Computed values

With HISS, we obtain for a single H2O inserted into amorphous In-Ga-Zn oxide (2:1:2 cation ratio) as an intact molecule or an OH pair (E_F = E_CBM, with H2O(g) as reference) (remark: a learned potential made the glass; not checked against measurements, and a related check on crystals missed; without dispersion) a standard deviation over sites beside voids of the formation energy, charge 0, as two hydroxyls of 0.36 eV.